With DFT (r2SCAN), we obtain for Ti<sub>3</sub>C<sub>2</sub> [C2/m, #12] a reflectivity (450 nm) of 41 %, a reflectivity (550 nm) of 43 %, a reflectivity (633 nm) of 46 % and a reflectivity (650 nm) of 47 %.
With DFT (r2SCAN), we obtain for HfVW [Imma] a reflectivity (450 nm) of 61 %, a reflectivity (550 nm) of 63 %, a reflectivity (633 nm) of 59 % and a reflectivity (650 nm) of 59 %.
Calculations on Sc<sub>2</sub>Ga<sub>3</sub>Al<sub>3</sub> [Pmmm, #47] with DFT (r2SCAN) yield a reflectivity (450 nm) of 68 %, a reflectivity (550 nm) of 66 %, a reflectivity (633 nm) of 61 % and a reflectivity (650 nm) of 60 %.
Calculations on Ti3Mn2Rh [P4/mmm] with DFT (r2SCAN) yield a reflectivity (450 nm) of 53 %, a reflectivity (550 nm) of 54 %, a reflectivity (633 nm) of 55 % and a reflectivity (650 nm) of 55 %.
Calculations on BaYZn<sub>4</sub> [P6/mmm, #191] with DFT (r2SCAN) yield a reflectivity (450 nm) of 40 %, a reflectivity (550 nm) of 47 %, a reflectivity (633 nm) of 52 % and a reflectivity (650 nm) of 55 %.
With DFT (r2SCAN), we obtain for SrAgGe<sub>2</sub> [Pnma, #62] a reflectivity (450 nm) of 45 %, a reflectivity (550 nm) of 41 %, a reflectivity (633 nm) of 41 % and a reflectivity (650 nm) of 42 %.
With DFT (r2SCAN), we obtain for V5Ga2C3 [R-3m] a reflectivity (450 nm) of 49 %, a reflectivity (550 nm) of 48 %, a reflectivity (633 nm) of 49 % and a reflectivity (650 nm) of 49 %.
With DFT (r2SCAN), we obtain for VFeRh<sub>4</sub>Zn<sub>2</sub> [P4/mmm, #123] a reflectivity (450 nm) of 65 %, a reflectivity (550 nm) of 61 %, a reflectivity (633 nm) of 61 % and a reflectivity (650 nm) of 61 %.
Calculations on Y<sub>2</sub>ScAu<sub>6</sub> [C2/m, #12] with DFT (r2SCAN) yield a reflectivity (450 nm) of 42 %, a reflectivity (550 nm) of 48 %, a reflectivity (633 nm) of 51 % and a reflectivity (650 nm) of 51 %.
Calculations on Fe<sub>2</sub>Pt [Fd-3m, #227] with DFT (r2SCAN) yield a reflectivity (450 nm) of 57 %, a reflectivity (550 nm) of 53 %, a reflectivity (633 nm) of 54 % and a reflectivity (650 nm) of 55 %.
With DFT (r2SCAN), we obtain for LaRhAsO [P4/nmm, #129] a reflectivity (450 nm) of 34 %, a reflectivity (550 nm) of 41 %, a reflectivity (633 nm) of 34 % and a reflectivity (650 nm) of 32 %.
Calculations on Sr<sub>2</sub>Pt<sub>5</sub>Au<sub>5</sub> [Pmmm, #47] with DFT (r2SCAN) yield a reflectivity (450 nm) of 54 %, a reflectivity (550 nm) of 57 %, a reflectivity (633 nm) of 58 % and a reflectivity (650 nm) of 58 %.
With DFT (r2SCAN), we obtain for Ba<sub>2</sub>Rh<sub>2</sub>In<sub>3</sub> [C2/m, #12] a reflectivity (450 nm) of 50 %, a reflectivity (550 nm) of 48 %, a reflectivity (633 nm) of 48 % and a reflectivity (650 nm) of 50 %.
Calculations on Sr2Cu2Ga [Immm] with DFT (r2SCAN) yield a reflectivity (450 nm) of 54 %, a reflectivity (550 nm) of 62 %, a reflectivity (633 nm) of 63 % and a reflectivity (650 nm) of 64 %.
Calculations on NdZn<sub>5</sub> [P6/mmm, #191] with DFT (r2SCAN) yield a reflectivity (450 nm) of 58 %, a reflectivity (550 nm) of 55 %, a reflectivity (633 nm) of 53 % and a reflectivity (650 nm) of 53 %.
With DFT (r2SCAN), we obtain for PuPdPt<sub>2</sub> [P4/mmm, #123] a reflectivity (450 nm) of 54 %, a reflectivity (550 nm) of 56 %, a reflectivity (633 nm) of 53 % and a reflectivity (650 nm) of 52 %.